ScTi6Nb (space group P-6m2), shear strain of +4.5% between the [1-100] and [0001] directions; DFT-PBEsol; ⟨d_NN⟩ 2.822 Å; shortest bond length from Sc to its first coordination sphere 2.867 Å; longest center-to-vertex distance in the Sc coordination polyhedron 2.978 Å